Within PET-MAD-S 1.6 (machine-learned potential), PdPtB in Cm is found to have a bulk modulus K of 181 GPa.
Within DFT-r2SCAN, PbSi4 in Imm2, no. 44 (keeping the SnSi4 lattice) is found to have a bulk modulus K of 84 GPa.
Ir2Nb in P6/mmm, no. 191 was studied in DFT-HSE06, where its bulk modulus K equals 305 GPa.
Mg2Cd2S3Se in R-3m was studied in SevenNet-0 (machine-learned potential), where its bulk modulus K equals 69 GPa.
V2InO6 in C2/m was studied in PET-OMat-S (machine-learned potential), where its bulk modulus K equals 127 GPa.
Ta2NbMo3 in R-3m was studied in DFT-HSE06, where its bulk modulus K equals 241 GPa.
Al2AgLiSe4 in I-42m, no. 121 was studied in DFT-PBEsol, where its bulk modulus K equals 50 GPa.
Within MACE-MPA-0 (machine-learned potential), CuCaSbTe3 in P21/m, no. 11 (remark: doubtful: it relaxed to a cell whose proportions differ from the given one's by over 8%) is found to have a bulk modulus K of 28 GPa.
Within MEAM (force field), NiCoFe5Mn in Immm, no. 71 is found to have a bulk modulus K of 183 GPa.
Within PET-OMat-S (machine-learned potential), Co3Ir3Ta2 in P-6m2, no. 187 is found to have a bulk modulus K of 262 GPa.
ZrVCN in R3m, no. 160 was studied in PET-OMAD-S (machine-learned potential), where its bulk modulus K equals 253 GPa.
CoNiAl4O8 in F-43m was studied in DFT-PBEsol (remark: not the ground state), where its bulk modulus K equals 205 GPa.
Within SevenNet-0 (machine-learned potential), PbTlBr3 in Pnma, no. 62 is found to have a bulk modulus K of 14 GPa.
Within MACE-MPA-0 (machine-learned potential), Ru2CoY2 in Immm, no. 71 is found to have a bulk modulus K of 110 GPa.
Within MACE-MPA-0 (machine-learned potential), AuNi4Ti in F-43m, no. 216 is found to have a bulk modulus K of 196 GPa.
SrCa2Te3 in P-3m1 was studied in PET-OMat-S (machine-learned potential), where its bulk modulus K equals 35 GPa.